Computed values

Within PBEsol, CsBe4Sb3 (space group P4/mmm) is found to have a calculated bandgap energy of 0.00 eV. Pt2Ge3 (space group P63/mmc) was studied in PBEsol, where its atomic volume equals 17.6 A^3/atom. Cs2RuCl5Br (space group #107) (+1.5% uniaxial strain along [100]) was studied in r2SCAN, where its length of lattice vector c equals 10.21 Å, its ρ equals 3.696 g cm⁻³, its average nearest-neighbor distance equals 2.654 Å, its minimum distance from Cl to its nearest neighbors equals 2.339 Å, its distance from Cl to its farthest first-shell neighbor equals 2.360 Å and its strain averaged over the two transverse directions equals -0.401 %. Cu3SbTe4 (space group P-43m) was studied in PBEsol, where its ΔE_f equals -0.02 eV/atom. Within PBEsol, Ca2PbBiO6 (space group #146) (-1.5% biaxial strain in the (10-10) plane) is found to have a calculated bandgap energy of 0.00 eV. Within r2SCAN, TiNb5Al2 (space group #115) is found to have a DOS near E_F (about ±0.2 eV) of 1.425 states/eV per atom. Within PBEsol, B2 HfIr is found to have a ΔE_f of -0.85 eV/atom. Experimentally, HfIr (phase not stated) has a formation enthalpy of -196.1 kJ/mol (crystal structure not reported). Mn2Ru5RhGa4 (space group #8) (+1% biaxial strain in the (010) plane) was studied in HSE06 (remark: not the ground state), where its DOS near E_F (about ±0.4 eV) equals 0.353 states/eV per atom, its spin polarization near the Fermi level equals 31.76 % and its largest atomic spin magnetic moment equals 3.849 μB.